Q: What does r2SCAN give for the (110) surface of RhCo2Ni [P4mm] (3.6 Å film)?
A: The γ_surf is 2.32 J m-2.

Task: estimate the PBEsol result for the (001) surface of BaRhIn2 [Cmcm] (16.0 Å film).
Answer: γ_surf 0.92 J m-2

Task: estimate the r²SCAN+D4 result for a Ba4SSe3(11-20) slab [#166] (thickness t = 11.5 Å).
Answer: γ_surf 0.75 J m-2

Q: What does SG4 give for a Hg3STe2(100) slab [#36] (thickness t = 20.0 Å) (remark: doubtful: it includes the strain energy of another functional's geometry)?
A: The γ_surf is 0.12 J m-2.